Calculated properties

* SbAsTeSe2 (R3m), Se on Te's site, in the growth that favours it most: r2SCAN+rVV10 with HSE06 band edges formation energy (charge 0, Fermi level at VBM) 0.24 eV